cadmium selenide (space group No. 63) | rev-vdW-DF2 | calculated band gap: 0.00 eV [expt.: CdSe (phase not stated): band gap = 1.74 eV (bulk material)]
scandium indium carbide ScIn₃C₃ (space group No. 194) | HSE12s | average electron effective mass: 0.14 m0
HfSn₃S₄Se₂Te₂ (space group No. 8) | HSE06+D3(BJ) | electronic density of states near the Fermi level (within about 0.4 eV): 0.132 states/eV per atom
MgAu₅ intermetallic (space group No. 189) | DFT (PBEsol) | calculated band gap: 0.00 eV
BaLa₄Y₄ intermetallic (space group No. 139) | r2SCAN meta-GGA | electronic density of states near the Fermi level (within about 0.2 eV): 1.529 states/eV per atom | G_Hill: 14.77 GPa | Young's modulus (Voigt–Reuss–Hill average): 37.24 GPa | C11: 50.34 GPa | C12: 5.82 GPa | C13: 21.06 GPa
GaAlAsSb (space group Pmc21) | PET-OMat-S (machine-learned potential) | heat of formation: -0.25 eV/atom
sodium uranium selenide NaUSe₄ (space group No. 166) | MS-PBEl (remark: doubtful: this method may have relaxed the cell to another structure than the given one) | cell volume per atom: 27.3 Å^3/atom
B5Al3PSb7 (space group Pmm2), -1.6% uniaxial strain along [100] | vdW-DF2 | electronic density of states near the Fermi level (within about 0.4 eV): 0.083 states/eV per atom
hafnium vanadium chromium nitride HfVCr₂N₂ (space group No. 38) | DFT (PBEsol) | D_calc: 9.064 g/cm³ | mean nearest-neighbour distance: 1.966 Å | a: 2.889 Å | b: 6.386 Å | unit cell dimension c: 7.178 Å | average Cr-site bond length (3 nearest neighbors): 1.931 Å
Na₃Ba₃As₂Bi (space group No. 189), at 3 GPa | vdW-DF3-opt2 | harmonic average of the effective mass of holes over crystal directions: 0.249 m0
Zn₂In₂As₂SeS (space group No. 6), +3.38% shear strain between [100] and [010] | DFT-LDA | calculated band gap: 0.00 eV
TiGe2 (space group I4/mmm) | DFT (PBEsol) | heat of formation: -0.35 eV/atom
Pb₃Zn₂STe₄ (space group No. 160), at 3 GPa | r2SCAN meta-GGA | a: 4.223 Å | unit cell dimension c: 52.96 Å | D_calc: 7.885 g/cm³ | mean nearest-neighbour distance: 2.890 Å | shortest center-to-vertex distance in the Zn coordination polyhedron: 2.721 Å | distance from zinc to the furthest atom in its first coordination sphere: 3.008 Å
Fe₄CoGa₅ intermetallic (space group No. 123), -2% biaxial strain in the (001) plane | DFT (PBEsol) | magnetic moment per atom: 0.23 μ_B/atom
V₄MnMo₃ intermetallic (space group No. 123), P4/mmm order with 33% unlike pairs | r2SCAN meta-GGA | D_calc: 8.262 g/cm³ | mean nearest-neighbour distance: 2.590 Å
Mo₂O₂ICl₇ (space group No. 1), -0.75% biaxial strain in the (100) plane | r²SCAN+rVV10 | cell volume per atom: 23.9 Å^3/atom